Calculations on K2AgCuF6 in P4/mbm with r2SCAN meta-GGA yield an enthalpy of formation of -2.2 eV/atom. With r2SCAN+U, we obtain for CoF7KMn in P-1 a density ρ of 3.53 g/cm3 and a decomposition energy (negative if stable) of 41 meV per atom. With DFT (PBE), we obtain for L12 TiZn3 a net magnetic moment μ of 0.0 Bohr magnetons per atom. With DFT (PBE), we obtain for Li5N4Ni2Sr2 in I4/mmm a net magnetic moment μ of 0.0 Bohr magnetons per atom.